Computed values

When orthorhombic Al₆RuCu₅ [#65] is calculated with vdW-DF3-opt1, the calculated bandgap energy is 0.00 eV.
We ran PBEsol on monoclinic Hg₃SnCd₂Te₆ [#8] and found that its calculated bandgap energy is 0.00 eV.
We ran MACE-MPA-0 (machine-learned potential) on trigonal HgCdBeSe₃ [#156] and found that its volume is 25.8 Å³ per atom.
We ran HSE06 on monoclinic CoBa₃C₄ [#12] and found that its volume is 20.8 Å³ per atom.
We ran PBEsol on orthorhombic Ag₂MgCaCs₂S₄ [#21] and found that its CBM effective mass is 0.54 m_e.
When orthorhombic Ga₂BAs₃ [#36] is calculated with r2SCAN, the volume is 19.5 Å³ per atom.
We ran PBEsol on tetragonal Ni₄Cu₃Co [#123] and found that its magnetization M is 0.35 μB/atom.
When orthorhombic ReTaTe₄ [#38] is calculated with r²SCAN+rVV10, the volume is 26.6 Å³ per atom.
We ran EAM (force field) on TaMo6 [I4/mmm] and found that its volume is 15.9 Å³ per atom.
We ran PET-OMat-S (machine-learned potential) on triclinic WV₂O₈ [#1] (Cm-ordered, unlike-pair fraction 50%) and found that its volume is 13.4 Å³ per atom.
We ran LDA on triclinic C₈H₂₀Cu₂I₂N₄S₄ [#2] (pressurized to 0.5 GPa) and found that its CBM effective mass is 8.65 m_e.
We ran PET-OMat-S (machine-learned potential) on tetragonal CuTi₇ [#139] (remark: without LO-TO splitting) and found that its top zone-centre optical mode is 246 1/cm.